Calculated properties

Cr4 V3(11-20) slab in R3m, rhombohedral, 6.1-Å-thick slab
functional: r2SCAN meta-GGA
calculated energy gap: 0.00 eV

Ag2 Cu7(101) slab in I4/mmm, tetragonal, 10.9-Å-thick slab
functional: DFT (PBEsol)
calculated energy gap: 0.00 eV

Bi1 K2 La1 Se4 in P2/m, monoclinic
functional: DD-RSH-CAM
calculated energy gap: 2.73 eV

Ba1 Ca1 Zn1(101) slab in P4/nmm, tetragonal, 11.1-Å-thick slab
functional: r²SCAN+SOC
calculated energy gap: 0.00 eV

Bi1 Cs1 O5 Sr2 in Immm, orthorhombic
functional: HSE12
calculated energy gap: 3.13 eV

Cu1 Ta2 W1(110) slab in P4/mmm, tetragonal, 9.2-Å-thick slab
functional: HSE03
calculated energy gap: 0.00 eV

Ba3Cu2O5, (010) film, about 8 Å thick (on the ordered crystal's own axes), with Ca for the outermost Ba
functional: DFT (PBEsol)
remark: doubtful: the gap is so narrow that the bands may be crossed or inverted
calculated energy gap: 0.06 eV

Mo1 Ni2 Si3(11-20) slab in R3m, rhombohedral, 5.6-Å-thick slab
functional: HSE06 hybrid DFT
calculated energy gap: 0.00 eV

La3V2N6 in I4/mmm
functional: DFT (PBEsol)
calculated energy gap: 0.00 eV

Ag3 Fr3 Sb2 in R-3m, rhombohedral
functional: r²SCAN+SOC
calculated energy gap: 1.56 eV

Ba5 O6 Sr1 in C2/m, monoclinic
functional: HSE06 hybrid DFT
calculated energy gap: 3.46 eV

KAsF6 in C2/m, (010) surface, 15.4 Å film
functional: HISS
calculated energy gap: 9.56 eV